First-principles data

Compound; Symmetry; Functional; Result
YNi4P2; R-3m, #166; r2SCAN; "mean atoms-in-molecules (AIM) charge on Y 1.75 e; mean atoms-in-molecules (AIM) charge on Ni -0.01 e; mean atoms-in-molecules (AIM) charge on P -0.86 e"
Sr2Au; Pnma, #62; r2SCAN; V/N 34.9 Å3/atom
PrMoO4Br; P-1, #2; r2SCAN; V/N 19.4 Å3/atom
Ni6PtCu5; Immm; r2SCAN; enthalpy of formation 0.03 eV atom⁻¹
CuMg3O4; Pm-3m, #221; r2SCAN; average interband ε₂ between 800 and 2500 nm 7.4
SrAsH; P21/m, #11; HSE06; computed E_gap 1.24 eV
LiPdGeO4; Imma, #74; r2SCAN; "zz component of the Li electric-field-gradient tensor in its principal axis system 0.10 ×10²¹ V/m²; quadrupole asymmetry parameter for lithium 0.50; absolute value of eQV_zz/h at the lithium nucleus 0.097 MHz; position of the highest-frequency peak in the lithium NQR spectrum 0.050 MHz; zz component of the Ge electric-field-gradient tensor in its principal axis system -2.85 ×10²¹ V/m²; quadrupole asymmetry parameter for germanium 0.09"
La2AgIn; Pmm2, #25; r2SCAN; "perceptual lightness L* 80; CIELAB red-green coordinate a* 0.00; CIELAB b* (+ yellow, − blue) 6; colour coordinate C* (CIELAB) 6"